DFT results

At the BEEF-vdW, on RPBE's structures level, the (0001) surface of PdTi4Te8 (P-3m1) (slab: large) shows a BEEF-vdW oxygen adsorption energy E$_{ads}$ of -0.38 eV.
At the BEEF-vdW, on RPBE's structures level, the (112) surface of MgPt4Sn7 (I-42m) (slab: large) shows a BEEF-vdW oxygen adsorption energy E$_{ads}$ of 0.47 eV, a ΔE_CO* (BEEF-vdW) of -0.56 eV and an oxygen adsorption energy minus CO adsorption energy calculated with the BEEF-vdW functional of 1.03 eV.
According to BEEF-vdW, on RPBE's structures, the (001) face of Ba$_{2}$PdHO$_{2}$ (Immm, No. 71) has a BEEF-vdW oxygen adsorption energy E$_{ads}$ of 2.13 eV.
According to BEEF-vdW, on RPBE's structures, the (001) surface of Sc2AsP (P4/nmm) (slab: large) has a BEEF-vdW oxygen adsorption energy E$_{ads}$ of 0.32 eV.
At the BEEF-vdW, on RPBE's structures level, the (0001) surface of Pd7Sc2Nb12Mo8Se8S32 (R3m) shows a BEEF-vdW oxygen adsorption energy E$_{ads}$ of 2.67 eV, a ΔE_OOH* (BEEF-vdW) of 4.82 eV and an oxygen adsorption energy minus OOH adsorption energy calculated with the BEEF-vdW functional of -2.15 eV.
At the BEEF-vdW, on RPBE's structures level, the (10$\bar{1}$0) face of Pd$_{3}$Pt$_{3}$Pb$_{2}$Si (P$\bar{6}$2m, No. 189) (slab: large) shows a BEEF-vdW oxygen adsorption energy E$_{ads}$ of 1.47 eV, a ΔE_OH* (BEEF-vdW) of 0.41 eV and an oxygen adsorption energy minus OH adsorption energy calculated with the BEEF-vdW functional of 1.06 eV.
At the BEEF-vdW, on RPBE's structures level, the (131) surface of Sc6SiS5 (C2/m) shows a BEEF-vdW oxygen adsorption energy E$_{ads}$ of -1.36 eV.
At the BEEF-vdW, on RPBE's structures level, the (001) face of Sc$_{15}$Hf$_{6}$Hg$_{4}$Cd$_{2}$B$_{36}$ (C2/m, No. 12) (slab: large) shows a BEEF-vdW oxygen adsorption energy E$_{ads}$ of 1.29 eV.
According to BEEF-vdW, on RPBE's structures, the (111) face of CaYPd$_{6}$B (F$\bar{4}$3m, No. 216) (slab: large) has a BEEF-vdW oxygen adsorption energy E$_{ads}$ of -0.17 eV.
According to BEEF-vdW, on RPBE's structures, the (0001) surface of IrCu2Zn (R3m) (slab: large) has a BEEF-vdW oxygen adsorption energy E$_{ads}$ of 0.46 eV, a ΔE_CO* (BEEF-vdW) of -0.67 eV and an oxygen adsorption energy minus CO adsorption energy calculated with the BEEF-vdW functional of 1.13 eV.
According to BEEF-vdW, on RPBE's structures, the (111) face of CoNi$_{7}$ (Fm$\bar{3}$m, No. 225) has a BEEF-vdW oxygen adsorption energy E$_{ads}$ of -0.01 eV.
At the BEEF-vdW, on RPBE's structures level, the (110) surface of Mn (I-43m) (remark: relaxed again to an a axis 7% shorter than its try's) shows a BEEF-vdW oxygen adsorption energy E$_{ads}$ of -1.80 eV.
According to BEEF-vdW, on RPBE's structures, the (0001) face of 1T-manganese diselenide (slab: large) has a BEEF-vdW oxygen adsorption energy E$_{ads}$ of 1.92 eV, a ΔE_OOH* (BEEF-vdW) of 4.67 eV and an oxygen adsorption energy minus OOH adsorption energy calculated with the BEEF-vdW functional of -2.75 eV.
According to BEEF-vdW, on RPBE's structures, the (110) face of Pt$_{2}$AlGe (Pmc2$_{1}$, No. 26) (slab: large) has a BEEF-vdW oxygen adsorption energy E$_{ads}$ of 0.17 eV, a ΔE_CO* (BEEF-vdW) of -0.66 eV and an oxygen adsorption energy minus CO adsorption energy calculated with the BEEF-vdW functional of 0.83 eV.
At the BEEF-vdW, on RPBE's structures level, the (112) surface of MgPt2Sn3 (I-42d) (slab: large) shows a BEEF-vdW oxygen adsorption energy E$_{ads}$ of 0.34 eV, a ΔE_CO* (BEEF-vdW) of -0.79 eV and an oxygen adsorption energy minus CO adsorption energy calculated with the BEEF-vdW functional of 1.13 eV.
At the BEEF-vdW, on RPBE's structures level, the (01$\bar{1}$2) face of Ag$_{8}$BeAl$_{7}$O$_{16}$ (R$\bar{3}$m, No. 166) (slab: large) shows a BEEF-vdW oxygen adsorption energy E$_{ads}$ of 2.44 eV, a ΔE_OOH* (BEEF-vdW) of 4.20 eV and an oxygen adsorption energy minus OOH adsorption energy calculated with the BEEF-vdW functional of -1.76 eV.